{"formula": "near-interface N_O in an a-HfO2/a-InGa3Zn2O8 stack", "case": "layer: amorphous InGa3Zn2O8, distance from interface 1: 1.5 Å, bonded atoms: 2 Ga + 1 Hf", "xc": "HISS", "remark": "one site in one model; a metastable level in HSE06; the glass itself may hold the carrier; includes a wider rearrangement of the stack; not converged with the cell's size; its depth differs with its charge; the same calculation in HSE06 missed its lab check", "transition level above valence band of amorphous InGa3Zn2O8 (+4/+1) [eV]": 3.24}
{"formula": "interstitial O near the interface of amorphous Al2O3 on amorphous InGa3Zn2O8", "case": "5.8 Å into the amorphous InGa3Zn2O8 from interface 1, bonded to 1 O at charge +2, bonded to 1 Ga + 2 In + 1 Zn at charge -2", "xc": "hybrid DFT (HSE06)", "remark": "one site in one model; the defect moves or rebonds away from this site; this method missed its lab check", "transition level above valence band of amorphous InGa3Zn2O8 (+1/0) [eV]": 1.14, "transition level below conduction band of amorphous InGa3Zn2O8 (+1/0) [eV]": 1.72, "transition level above valence band of amorphous Al2O3 (+1/0) [eV]": 0.73, "transition level below conduction band of amorphous Al2O3 (+1/0) [eV]": 4.71}